Computed values

Within r²SCAN, the (001) surface of HfZrCoAs [P21/m] (14.0 Å film) is found to have a mean distance to the nearest neighbour of 2.514 Å, a distance between the film's outermost nuclei of 12.48 Å and a shortest distance between two atoms of 2.427 Å.

K₂CaSn₂S₄(010) [#12] (6.0 Å film) was studied in HSE, where its mean distance to the nearest neighbour equals 2.631 Å, its distance between the film's outermost nuclei equals 4.995 Å and its shortest distance between two atoms equals 2.411 Å.

Pb₄SnS₅(010) [#12] (8.3 Å film) was studied in r²SCAN, where its mean distance to the nearest neighbour equals 2.696 Å, its distance between the film's outermost nuclei equals 6.644 Å and its shortest distance between two atoms equals 2.599 Å.

The (110) surface of In2PBi [I-42d] (8.9 Å film) was studied in r²SCAN, where its mean distance to the nearest neighbour equals 2.637 Å, its distance between the film's outermost nuclei equals 7.438 Å and its shortest distance between two atoms equals 2.523 Å.

Within r²SCAN, Au₂SnSb₂(101̄1) [#166] (10.6 Å film) is found to have a mean distance to the nearest neighbour of 2.740 Å, a distance between the film's outermost nuclei of 9.451 Å and a shortest distance between two atoms of 2.688 Å.

Within r²SCAN, Ti₆CN₂(001) [#136] (4.6 Å film) is found to have a mean distance to the nearest neighbour of 1.963 Å, a distance between the film's outermost nuclei of 3.031 Å and a shortest distance between two atoms of 1.905 Å.

Within r²SCAN, ScPd₇As₂(100) [#139] (6.0 Å film) is found to have a mean distance to the nearest neighbour of 2.533 Å, a distance between the film's outermost nuclei of 4.151 Å and a shortest distance between two atoms of 2.438 Å.

Within HSE, the (001) surface of CaO2 [Immm] (13.7 Å film) is found to have a mean distance to the nearest neighbour of 1.767 Å, a distance between the film's outermost nuclei of 11.47 Å and a shortest distance between two atoms of 1.465 Å.

Within r²SCAN, the (11-20) surface of CdZnSe2 [R3m] (4.1 Å film) is found to have a mean distance to the nearest neighbour of 2.453 Å, a distance between the film's outermost nuclei of 2.754 Å and a shortest distance between two atoms of 2.371 Å.

The (110) surface of CoV [Pm-3m] (6.1 Å film) was studied in r²SCAN (remark: doubtful), where its mean distance to the nearest neighbour equals 2.458 Å, its distance between the film's outermost nuclei equals 4.090 Å and its shortest distance between two atoms equals 2.414 Å.

The (10-10) surface of BaZrNb2O8 [P-3m1] (5.1 Å film) was studied in HSE, where its mean distance to the nearest neighbour equals 1.877 Å, its distance between the film's outermost nuclei equals 6.967 Å and its shortest distance between two atoms equals 1.689 Å.

MgTl₂Cl₄(100) [#12] (11.6 Å film) was studied in HSE, where its mean distance to the nearest neighbour equals 2.661 Å, its distance between the film's outermost nuclei equals 9.477 Å and its shortest distance between two atoms equals 2.466 Å.